Computed values

formula	system	functional	average effective coordination number of C	mean bond distance of C to its bonded neighbours [angstrom]
nonpolar layered hexagonal AlN with its layers held flat and titanium substituting for 2.08% of the cations and carbon for 2.08% of the anions	fully relaxed Al47TiCN47 supercell, one special quasi-random structure	r²SCAN+rVV10	5.0	1.966